DFT results

transition-state theory on optB88-vdW//r²SCAN+rVV10 (no better than guessing on published processes) gives the initial uptake of bis(cyclopentadienyl)cobalt after the inhibitor bis(dimethylamino)dimethylsilane (100 Pa; a full layer wherever it stays) on bare Cu(111) against SiOCH (modelled by methylated amorphous SiO2 with 2.8 Si-CH3 and 1.4 OH per nm²) (precursor pressure at the surface 10 Pa) (remark: r2SCAN+rVV10 missed its lab check on sticking probabilities; first steps on ideal surfaces, not a film's selectivity; one patch of a glass that a learned potential made; the slab may have a lower form; this approach missed its lab check on selectivity; uptake on Cu(111) may be too high; uptake on SiOCH is rough) a decadic logarithm of the uptake rate ratio r(Cu(111))/r(SiOCH) at 150 °C of 10.1, a decadic logarithm of the uptake rate ratio r(Cu(111))/r(SiOCH) at 250 °C of 7.9 and a decadic logarithm of the uptake rate ratio r(Cu(111))/r(SiOCH) at 350 °C of 6.4.